Simulation summary

Si3GeO8 (space group P3m1) by SevenNet-l3i5 (machine-learned potential) -> volume 18.2 Å³ per atom
In2NP (space group P3m1, No. 156) by PET-OMat-S (machine-learned potential) -> volume 21.0 Å³ per atom
Bi4Sb3AsSe6Te6 (space group Pm, No. 6) by PBE+D3(BJ) -> volume 29.2 Å³ per atom
Al7GaTe3Se3S2 (space group Pm, No. 6) by PBE+D3(BJ) -> volume 25.8 Å³ per atom